Simulation summary

According to one-shot HSE06 on r²SCAN+rVV10 orbitals and geometries, a Pca2_1 ZrO2 (111) slab in vacuum (5 cation layers) (polar axis along c, under +1.5% biaxial strain, clean surfaces) (remark: not checked against measurements; the k-mesh can miss a band edge) has an ionization potential (IP) on the positive-polarization side of 6.57 eV, an IP (P⁻ surface) of 7.75 eV, an electron affinity (positive polarization face) of 2.33 eV, a P− surface electron affinity of 3.50 eV and a calculated Eg (counting any surface states) of 4.24 eV.

According to one-shot HSE06 on r²SCAN+rVV10 orbitals and geometries, a Pca2_1 HfO2 (100) slab in vacuum (6 cation layers) (polar axis: c, adsorbed HCl: 2 per face, cell area: 25 Å²) (remark: this method missed its lab check; sensitive to the arrangement of H; the k-mesh can miss a band edge) has an average bulk-referenced IP of the two surfaces of 9.56 eV.

At the one-shot HSE06 on r²SCAN+rVV10 orbitals and geometries level, a free-standing (001) slab of monoclinic (P21/c) Hf0.5Zr0.5O2 with 4 cation layers (plane-by-plane Hf/Zr ordering, uncovered surfaces) (remark: this method missed its lab check; the k-mesh can miss a band edge) shows an ionization energy from the bulk VBM at the surface with the higher vacuum level of 8.48 eV and an IP (bulk VBM, lower-vacuum-level side) of 8.43 eV.